When CaGa4 [I4/mmm] is calculated with r²SCAN+D3(BJ)-ATM, the average DOS within approximately ±0.2 eV of the Fermi level is 0.173 states/eV per atom.